crystal	symmetry	method	calculated smallest valence-to-conduction band separation at the same k-point [eV]	calculated electronic band gap E<sub>g</sub> with SOC included [eV]	calculated smallest direct gap including spin–orbit coupling (SOC) [eV]
K4I3Cl	Cmmm	HSE06 hybrid DFT	4.86	4.57	4.57